Simulation summary

AlNaTe2 (space group Pna2_1) was studied in HSE06, where its calculated minimum direct band gap equals 3.07 eV and its calculated SOC-corrected band gap equals 2.74 eV.
Within HSE06, K2HgO2 (space group I4/mmm) is found to have a calculated minimum direct band gap of 3.75 eV, a calculated density of 4.74 g/cm^3 and an energy relative to competing phases of -228 meV atom⁻¹.